Simulation summary

SiH2(NCO) + H⁺ + 2e⁻ channel in the electron ionization of gas-phase SiH3(NCO) by ωB97M-V//ωB97X-D3(BJ) (remark: not checked against measurements) -> thermochemical reaction threshold ΔE(0 K) 17.38 eV
gas-phase ion-pair formation e⁻ + HfI(NMe2)3 → Hf(NMe2)3⁺ + I⁻ + e⁻ by ωB97M-V//ωB97X-D3(BJ) (remark: not checked against measurements) -> thermochemical reaction threshold ΔE(0 K) 6.56 eV
gas-phase dissociative electron attachment e⁻ + SbH2Ph → SbH2⁻ + Ph by ωB97M-V//ωB97X-D3(BJ) (remark: not checked against measurements) -> thermochemical reaction threshold ΔE(0 K) 1.49 eV
the gas-phase dissociative electron attachment e⁻ + RhCl2Br → RhClBr⁻ + Cl by r²SCAN-D4//ωB97X-D3(BJ) (remark: not checked against measurements; a ground state's spin is unsure) -> thermochemical reaction threshold ΔE(0 K) -0.85 eV